Computed values

With PET-OMAD-S (machine-learned potential), we obtain for Pt₃Pb₂TeS (R3m, rhombohedral) (remark: doubtful: it relaxed to a cell whose proportions differ from the given one's by over 8%) a lowest optical-branch frequency at the BZ center (negative for an imaginary mode) of 31.09 cm^-1.

With SevenNet-l3i5 (machine-learned potential), we obtain for Ag₅NiSn₂ (Pmm2, orthorhombic) a lowest optical-branch frequency at the BZ center (negative for an imaginary mode) of 32.44 cm^-1.

Calculations on wurtzite gallium mononitride (P6₃mc, hexagonal) (biaxial ε_∥ = +1.2%, (0001) plane) with HSE06@PBE yield a computed band gap of 2.77 eV. In experiments on unstrained GaN (wurtzite, P63mc), the band gap is 3.4 eV (at Γ).

With DFT-PBE, we obtain for a 2D sheet of BiSbS₃ an average nearest-neighbour interatomic distance of 2.730 Å, a distance between the outermost atomic planes of 6.596 Å, a cell length a of 3.990 Å, a cell length b of 6.920 Å and an average first-shell bond length around the S site of 2.836 Å.

Calculations on Ni₃In₂PBr (R3m, rhombohedral) (biaxial ε_∥ = -1%, (0001) plane) with DFT-PBEsol yield a cell length a of 5.307 Å, a unit-cell edge length c of 13.89 Å, a crystal density of 7.597 g/cm³, an average nearest-neighbour interatomic distance of 2.326 Å, a shortest Br nearest-neighbour distance of 2.357 Å and a distance from Br to its farthest first-shell neighbor of 2.357 Å.

Calculations on TlInBi₂ (P4/mmm, tetragonal) with PET-OMAD-S (machine-learned potential) yield a bulk elastic modulus of 44 GPa.

With DFT-PBEsol, we obtain for Fe₃Co₂Pt (P4/mmm, tetragonal) (biaxial ε_∥ = -2.25%, (001) plane) (remark: doubtful) a strain energy E_s of 3.662 meV/atom.

Calculations on Au4In5Ga3 (P-43m) with DFT-r2SCAN yield a DOS within ~0.4 eV of E_F of 0.315 states/eV per atom.

With PBE+D3(BJ), we obtain for Sb₂STe₂ (C2/m, monoclinic) (shear strain of +0.75% between the [010] and [100] directions) an average nearest-neighbour interatomic distance of 2.819 Å, a shortest Sb nearest-neighbour distance of 2.641 Å and a distance from Sb to its farthest first-shell neighbor of 3.158 Å.

Calculations on Al₂GeSiO₇ (Cm, monoclinic) with DFT-PBE yield an average Al-site bond length (6 nearest neighbors) of 2.067 Å.

Calculations on CuPt-ordered In₂PAs (R3m, rhombohedral) (biaxial ε_∥ = +1.5%, (101̄0) plane) with DFT-r2SCAN yield a cell length a of 4.229 Å, a unit-cell edge length c of 21.13 Å, a crystal density of 5.045 g/cm³, an average nearest-neighbour interatomic distance of 2.595 Å, a shortest As nearest-neighbour distance of 2.627 Å and a distance from As to its farthest first-shell neighbor of 2.668 Å.

With rev-vdW-DF2, we obtain for SnSb2Te4 (R-3m) (+1.6% biaxial strain in the (0001) plane, other dimensions held) an average nearest-neighbour interatomic distance of 3.107 Å, a shortest Te nearest-neighbour distance of 3.051 Å and a distance from Te to its farthest first-shell neighbor of 3.228 Å.

With DFT (LDA), we obtain for CrIr3 (Pm-3m) (remark: without LO-TO splitting) a highest optical phonon frequency at Γ of 189 cm^-1.

Calculations on CoNiO₃ (R3̄, rhombohedral) (biaxial ε_∥ = -4.5%, (0001) plane) with DFT-PBEsol yield a lattice strain perpendicular to the (0001) planes of 4.966 %.

Calculations on Hf₃SnO₈ (P4/mmm, tetragonal) with DFT-PBE yield an effective mass of electrons of 0.36 m₀.

With MACE-MPA-0 (machine-learned potential), we obtain for CaBrCl (calcium bromide chloride) (P2/m, monoclinic) (biaxial ε_∥ = -2.4%, (001) plane) a volume of 31.0 Å^3/atom.

Calculations on ZrAgTeSe (R3m) (at 8 GPa) with DFT-PBEsol yield a volume of 20.8 Å^3/atom.

With DFT-PBE, we obtain for ZrRuSi₂ (Pmc2₁, orthorhombic) a DOS within ~0.2 eV of E_F of 0.468 states/eV per atom.

With DFT-r2SCAN, we obtain for AgAuCuSn (P3m1, trigonal) (ε_biax = -3% in the (0001) plane, all other strains zero) (remark: doubtful) a strain energy E_s of 24.25 meV/atom.

With DFT-r2SCAN, we obtain for In₃Ga₂P₂As₃ (R3m, rhombohedral) (ε_biax = +1% in the (0001) plane, all other strains zero) a strain energy E_s of 2.442 meV/atom and an average of the two in-plane principal stresses (tension taken as positive) of 1.513 GPa.

Calculations on YSbTe₄ (P6̄m2, hexagonal) with SevenNet-0 (machine-learned potential) (remark: doubtful: it includes the strain energy of another functional's geometry) yield a formation enthalpy of -0.54 eV per atom.

With PBE+D3(BJ), we obtain for TiSTe (P6̄m2, hexagonal) a computed band gap of 0.00 eV.

Calculations on AuLi₇O₄ (R3̄m, rhombohedral) (under an applied pressure of 8 GPa) with DFT-PBE yield a harmonic average of the effective mass of holes over crystal directions of 1.874 m₀.

Calculations on a 2D sheet of HfMoSe₂Te₂ with DFT-PBE (remark: doubtful) yield a total magnetic moment per atom of 0.06 μ_B/atom.